compound  space group  system  method  remark  result
P at the Σ5 (310)[001] symmetric tilt boundary in body-centred cubic W  -  interstitial site, solute coverage 1.26 atoms/nm²  r2SCAN  -  minimum P-W distance 2.37 Å; q_Bader(P solute) -1.39 e; additional expansion perpendicular to the boundary plane vs. the clean boundary 0.10 Å
amorphous ternary oxide containing gallium and zinc in a mole ratio of 2 to 1  -  O atom (bonded to 2 Ga and 1 Zn; 2.93 Å from the defect) at interstitial H (charge +1; as a hydroxyl; nearest metals Ga at 2.4 Å, Zn at 2.5 Å, Ga at 2.5 Å, Ga at 2.6 Å and Zn at 3.3 Å)  LAK on r²SCAN geometries  such values missed their lab check; a learned potential made the glass  ¹⁷O C_Q 5.00 MHz
amorphous ternary oxide containing indium and zinc in a mole ratio of 2 to 1  -  O atom (neighbours Zn at 1.92 Å (which has 3 O), In at 2.06 Å (6 O), In at 2.09 Å (4 O); 2.63 Å from the defect) at an O vacancy (charge +2; the missing O was bonded to 3 In; nearest metals In at 2.4 Å, In at 2.5 Å, Zn at 2.8 Å, In at 3.2 Å and In at 3.4 Å), spectrum broadened by 1 eV, photon energies calibrated using the experimental ZnO peak  LAK with a full core hole on r²SCAN geometries  such values missed their lab check; a learned potential made the glass  leading-edge position of the O K-edge XAS at σ_abs = 0.25 Mb 531.17 eV; absorption-weighted mean photon energy ⟨E⟩ at the O K edge from 528 to 548 eV 538.15 eV; energy position of peak 1 of 3 in the O K-edge X-ray absorption near-edge structure 532.3 eV; energy of the 2nd of 3 maxima in the oxygen K-edge X-ray absorption spectrum 536.1 eV; oxygen K-edge NEXAFS peak position (3rd peak out of 3) 540.8 eV
H adatom on Al/Co-terminated CoAl(110) with 14.3 Al per nm² preadsorbed  -  cell cross-section 0.91 nm^2  rev-vdW-DF2  -  net Bader charge of the adsorbate -0.70 e; work function shift upon adsorption 0.50 eV; highest unscaled harmonic adsorbate frequency ω_max 1801 1/cm
baddeleyite (zirconium dioxide)  -  F_i–N_O center, charge -1, spin 1/2, on the O site with 3 Zr at a mean 2.09 Å, about C1 symmetry, nucleus: Zr with 6 O at 2.08 to 2.32 Å, 1 N at 2.12 Å and 1 F at 2.28 Å, 2.12 Å from the atom with the most spin  r²SCAN on HSE06 geometries  this charge is never the stable one; the sign means little, as η is near 1  ⁹¹Zr quadrupole coupling constant C_Q 17.6 MHz
Ga2O3 with an amorphous structure  -  Ga atom (bonded to 4 O; 3.81 Å from the defect) at interstitial H (charge -1; as H on metal; nearest metals Ga at 1.6 Å, Ga at 1.8 Å, Ga at 3.3 Å, Ga at 3.3 Å and Ga at 3.4 Å)  r2SCAN  not checked against measurements; a learned potential made the glass; usually not the lowest form at this charge; without the cell's charged background, about 0.2 eV higher per unit of positive charge; with the core hole its sign may differ  Ga 1s BE shift (initial state only) vs. mean Ga BE of the defect-free film -0.12 eV; change in the atom's initial-state Ga 1s binding energy on introducing the defect -0.01 eV
wurtzite aluminum nitride  -  O_N–Li_Al center, charge 0, spin 1/2, about Cs symmetry, nucleus: N with 3 Al at 1.82 to 1.85 Å and 1 Li at 1.92 Å, 3.31 Å from the atom with the most spin, mean of 2 alike  HSE06  -  principal component of A(¹⁴N) with the smallest absolute value 1.32 MHz; ¹⁴N HFC principal value A_ii (second largest in magnitude) 1.33 MHz; ¹⁴N HFC tensor principal value of greatest magnitude 8.25 MHz; core-polarization contribution to the ¹⁴N isotropic hyperfine coupling constant -2.17 MHz
rhombohedral YOF  R-3m  interstitial Pd, in the growth that favours it most, with chemical potentials relative to the elements of 0 eV for Pd  r²SCAN with HSE06 band edges  a lower state may be missing; not checked against measurements  charge-state +2 formation energy (E_F at the VB maximum) -0.87 eV; charge-state +1 formation energy (E_F at the VB maximum) 1.28 eV; charge-state 0 formation energy (E_F at the VB maximum) 4.56 eV; charge-state -1 formation energy (E_F at the VB maximum) 10.77 eV; charge-state -2 formation energy (E_F at the VB maximum) 15.84 eV; formation energy with the Fermi level at midgap 4.56 eV
reaction Cu(hfac)2* → Cu(CF3C(O)CC(CF3)O)(hfac)* + H* on Al-terminated θ-CuAl2(001) precovered with 10.9 H per nm²  -  1.83 nm² cell, hfac: hexafluoroacetylacetonate  RPBE//rev-vdW-DF2  the surface itself rearranges; the layer rearranges into a higher form than its reference, and a lower one may exist; it may split as it lands; the barrier may be too high, as the path starts above the reactants' lowest state; a lower path, on which other bonds change too, may exist; further bonds break past the saddle  activation energy (E_a) relative to the adsorbed reactant state 3.39 eV
reaction ScBr* → Sc* + Br* on Sc/Si-terminated ScSi(010) (axes c < a < b)  -  -  RPBE//rev-vdW-DF2  -  activation energy (E_a) relative to the adsorbed reactant state 0.61 eV
OsAl  Pm-3m  Ar trapped at a vacancy of Os, Ar next to 8 Al and 6 Os  r2SCAN  -  lowest of the three local vibrational mode energies of Ar (host atoms fixed) 21 meV; second-lowest of the three local vibrational mode energies of Ar (host atoms fixed) 21 meV; highest vibrational mode energy ħω of Ar (host atoms fixed) 21 meV
bare (111)-oriented iridium surface  -  ordered monolayer of the alkyne C10H18 (R-C≡CH → RCC* + ½ H2, R = octyl)  rev-vdW-DF2  not checked against measurements; a thicker slab probably binds a little more strongly; a small difference, which magnifies errors  grafting energy per additional molecule between grafting densities of 3.93 and 4.49 nm⁻² (negative = favourable) -1.9 eV; grafting energy per additional molecule between grafting densities of 4.49 and 5.24 nm⁻² (negative = favourable) -0.8 eV